First-principles data

rutile SnO2 (space group P42/mnm), start: r²SCAN; GW (G0W0@r²SCAN); theoretical E_gap 3.31 eV [measured: band gap = 3.5 eV (rutile)]